DFT results

SrAl2TiO6 [R-3] by rigid-ion Morse (force field) (remark: without LO-TO splitting) → highest optical phonon frequency at Γ 792 cm⁻¹